Computed values

At the r2SCAN+rVV10//rev-vdW-DF2 level, CH2CHCHC* dissociation to CHCHCHC* + H* at the (110) surface of molybdenum (remark: the same calculation in rev-vdW-DF2 missed its lab check) shows a forward barrier Ea,fwd, referenced to the adsorbed reactant of 0.35 eV.
At the rev-vdW-DF2 level, the reaction Rh(acac)(CO)2* → Rh(CH3C(O)CHC(CH2)O)(CO)2* + H* on Rh(111) precovered with 5.1 H per nm² (1.57 nm² cell, acac: acetylacetonate) (remark: this method missed its lab check on clean surfaces' barriers) shows a forward barrier Ea,fwd, referenced to the adsorbed reactant of 0.35 eV, a transition-state energy referenced to the vapour-phase reactant of -2.82 eV and a coverage-induced shift of the transition-state energy from its clean-surface value, both relative to the gas phase of 0.11 eV.
At the rev-vdW-DF2 level, CHC* → CH* + C* on I-precovered Ru(0001) (5.9 I/nm²) (1.02 nm² cell) (remark: this method missed its lab check on clean surfaces' barriers) shows a forward barrier Ea,fwd, referenced to the adsorbed reactant of 1.13 eV, an activation barrier for the back reaction starting from separately adsorbed products of 1.44 eV and a coverage-induced shift of the transition-state energy from its clean-surface value, both relative to the gas phase of 1.26 eV.
At the optB88-vdW//rev-vdW-DF2 level, scission of surface-bound Al(CH3)2Cl into surface-bound Al(CH3)Cl and CH3 on the Al/Rh termination of RhAl(110) (remark: the same calculation in rev-vdW-DF2 missed its lab check) shows a forward barrier Ea,fwd, referenced to the adsorbed reactant of 0.01 eV and a transition-state energy referenced to the vapour-phase reactant of -1.56 eV.
According to r2SCAN+rVV10//rev-vdW-DF2, the breakup of surface-bound SiIOC(CH3)(CHC(CH3)(O)) into surface-bound acac and SiI fragments on the PtSi(011) slab terminated by silicon (bulk cell edges b < a < c) (acac: acetylacetonate) (remark: the same calculation in rev-vdW-DF2 missed its lab check; a much lower path may exist) has a forward barrier Ea,fwd, referenced to the adsorbed reactant of 1.94 eV.
According to optB88-vdW//rev-vdW-DF2, SiHCl2* dissociation to SiHCl* + Cl* at the (111) surface of iridium (remark: the same calculation in rev-vdW-DF2 missed its lab check) has a forward barrier Ea,fwd, referenced to the adsorbed reactant of 0.37 eV.
At the r2SCAN+rVV10//rev-vdW-DF2 level, *PF3 → *PF2 + *F on t-MoSi2(112) (tetragonal phase, Si-terminated) (remark: the same calculation in rev-vdW-DF2 missed its lab check) shows a forward barrier Ea,fwd, referenced to the adsorbed reactant of 0.08 eV and a transition-state energy referenced to the vapour-phase reactant of -0.52 eV.
At the optB88-vdW//rev-vdW-DF2 level, the reaction P2* → 2 P* on Si-terminated C54-TiSi2(111) (remark: the same calculation in rev-vdW-DF2 missed its lab check) shows a forward barrier Ea,fwd, referenced to the adsorbed reactant of 0.29 eV.
At the rev-vdW-DF2 level, the decomposition of adsorbed Al(acac)Cl into adsorbed AlCl and adsorbed acetylacetonate on Al3Sc(111) with Al/Sc termination (acac: acetylacetonate) (remark: this method missed its lab check; DFT didn't follow the whole path) shows a forward barrier Ea,fwd, referenced to the adsorbed reactant of 0.68 eV.
At the RPBE//rev-vdW-DF2 level, the reaction Ta(NH)I2* → Ta(HI)NI* on N-terminated ε-TaN(10-11) shows a forward barrier Ea,fwd, referenced to the adsorbed reactant of 2.60 eV.
At the RPBE//rev-vdW-DF2 level, the reaction CH3Br* → CH3* + Br* on Si-terminated NbSi2(10-12) shows a forward barrier Ea,fwd, referenced to the adsorbed reactant of 0.80 eV and a transition-state energy referenced to the vapour-phase reactant of 0.87 eV.
At the rev-vdW-DF2 level, SiH2I2* → SiH2I* + I* on the Si-terminated CoSi2(111) surface (remark: this method missed its lab check) shows a forward barrier Ea,fwd, referenced to the adsorbed reactant of 0.34 eV and a transition-state energy referenced to the vapour-phase reactant of -0.19 eV.
At the rev-vdW-DF2 level, CH3C(CH2)CH3* → CH3C(CH2)CH2* + H* on the Al-terminated RuAl(100) surface (remark: this method missed its lab check) shows a forward barrier Ea,fwd, referenced to the adsorbed reactant of 1.08 eV and a transition-state energy referenced to the vapour-phase reactant of 0.25 eV.
According to rev-vdW-DF2, the fragmentation of adsorbed CH2OH into CH2 and OH adspecies on Al-terminated Al3Ta(110) (remark: this method missed its lab check) has a forward barrier Ea,fwd, referenced to the adsorbed reactant of 0.74 eV.
At the RPBE//rev-vdW-DF2 level, scission of surface-bound Ni(PF3)4 into surface-bound Ni(PF3)3 and PF3 on the Al/Ni termination of NiAl(110) (remark: the reactant is unbound in this method, so this means little) shows a forward barrier Ea,fwd, referenced to the adsorbed reactant of 1.47 eV.
According to rev-vdW-DF2, the reaction CHCHCHC* → CCHCHC* + H* on Al-terminated γ-TiAl(110) (remark: this method missed its lab check) has a forward barrier Ea,fwd, referenced to the adsorbed reactant of 0.61 eV.
At the r2SCAN+rVV10//rev-vdW-DF2 level, the reaction Al(dmap)(CH3)2* → Al(dmap)(CH3)* + CH3* on Al-terminated θ-CuAl2(001) (dmap: 1-dimethylamino-2-propoxide) (remark: the same calculation in rev-vdW-DF2 missed its lab check) shows a forward barrier Ea,fwd, referenced to the adsorbed reactant of 0.30 eV and a transition-state energy referenced to the vapour-phase reactant of -1.49 eV.
According to optB88-vdW//rev-vdW-DF2, the reaction AlCpI2* → AlI2* + (Cp)* on Al/Co-terminated CoAl(110) (remark: the same calculation in rev-vdW-DF2 missed its lab check; a bond is so stretched that an adsorbate may be little more than its pieces; close to its periodic image, so may depend on the cell's size; the barrier may be far too high, as the path may not begin at the reactant's lowest pose; only an estimate, as no saddle converged) has a forward barrier Ea,fwd, referenced to the adsorbed reactant of 0.71 eV.
At the rev-vdW-DF2 level, the reaction Co(C2H5)Cl* → CoCl* + C2H5* on Co(0001) (remark: this method missed its lab check) shows a forward barrier Ea,fwd, referenced to the adsorbed reactant of 0.51 eV.
According to r2SCAN+rVV10//rev-vdW-DF2, the reaction Al(acac)(CH3)* → Al(acac)* + CH3* on Ni(111) (acac: acetylacetonate) (remark: the same calculation in rev-vdW-DF2 missed its lab check; the barrier may be too low, as DFT didn't follow the whole path) has a forward barrier Ea,fwd, referenced to the adsorbed reactant of 1.02 eV.
According to r2SCAN+rVV10//rev-vdW-DF2, N2H4* → 2 NH2* on N/Ti-terminated TiN(100) (remark: the same calculation in rev-vdW-DF2 missed its lab check) has a forward barrier Ea,fwd, referenced to the adsorbed reactant of 0.47 eV and a transition-state energy referenced to the vapour-phase reactant of -0.72 eV.
At the RPBE//rev-vdW-DF2 level, SiBr2I(ads) → SiBrI(ads) + Br(ads) on TiSi(210) (Si termination, b < c < a setting) (remark: the saddle is mainly another motion than the bond's breaking) shows a forward barrier Ea,fwd, referenced to the adsorbed reactant of 0.10 eV.
According to rev-vdW-DF2, the reaction CHNH* → CNH* + H* on Ni/Si-terminated NiSi(111) (remark: this method missed its lab check) has a forward barrier Ea,fwd, referenced to the adsorbed reactant of 1.57 eV.
According to rev-vdW-DF2, the elementary step N2* → 2N* on the Cu(111) surface (remark: this method missed its lab check) has a forward barrier Ea,fwd, referenced to the adsorbed reactant of 3.81 eV and a transition-state energy referenced to the vapour-phase reactant of 3.74 eV.
At the rev-vdW-DF2 level, the reaction CH2NC* → CHNC* + H* on Si-terminated IrSi(011) (axes b < a < c) (remark: this method missed its lab check) shows a forward barrier Ea,fwd, referenced to the adsorbed reactant of 1.02 eV.
At the optB88-vdW//rev-vdW-DF2 level, the splitting of surface-bound CH2NH into surface-bound CHNH and one hydrogen adatom on the (001) face of beta-Mo2N terminated by molybdenum and nitrogen (remark: the same calculation in rev-vdW-DF2 missed its lab check) shows a forward barrier Ea,fwd, referenced to the adsorbed reactant of 0.41 eV and a transition-state energy referenced to the vapour-phase reactant of -2.03 eV.
At the r2SCAN+rVV10//rev-vdW-DF2 level, HCN* -> CN* + H* on RhSi(011) with the MnP structure, Si-terminated, in the b < a < c setting (remark: the same calculation in rev-vdW-DF2 missed its lab check) shows a forward barrier Ea,fwd, referenced to the adsorbed reactant of 1.08 eV and a transition-state energy referenced to the vapour-phase reactant of -0.10 eV.
According to r2SCAN+rVV10//rev-vdW-DF2, CH3CNCH3(a) → CH3CNCH2(a) + H(a) on IrAl(110)-Al/Ir (remark: the same calculation in rev-vdW-DF2 missed its lab check; a stray imaginary mode, so a lower structure may lie near) has a forward barrier Ea,fwd, referenced to the adsorbed reactant of 1.25 eV.
According to r2SCAN+rVV10//rev-vdW-DF2, the reaction Ta(CH3NCH2)(N(CH3)2)4* → Ta(N(CH3)2)4* + CH3NCH2* on Si-terminated TaSi2(10-12) (remark: the same calculation in rev-vdW-DF2 missed its lab check; an earlier saddle may be higher) has a forward barrier Ea,fwd, referenced to the adsorbed reactant of 1.06 eV.
At the RPBE//rev-vdW-DF2 level, the reaction CoCp(CO)2* → CoCp(CO)* + CO* on Co/Si-terminated CoSi(100) shows a forward barrier Ea,fwd, referenced to the adsorbed reactant of 0.53 eV and a transition-state energy referenced to the vapour-phase reactant of -0.26 eV.
According to r2SCAN+rVV10//rev-vdW-DF2, HfNCl2(a) → HfNCl(a) + Cl(a) on HfN(100)-Hf/N (remark: the same calculation in rev-vdW-DF2 missed its lab check; the program warned about an electronic state) has a forward barrier Ea,fwd, referenced to the adsorbed reactant of 0.95 eV.
At the RPBE//rev-vdW-DF2 level, SiI* → I* + Si* on Ni-terminated δ-Ni2Si(100) (b < a < c setting) (remark: a bond is so stretched that an adsorbate may be little more than its pieces) shows a forward barrier Ea,fwd, referenced to the adsorbed reactant of 0.18 eV.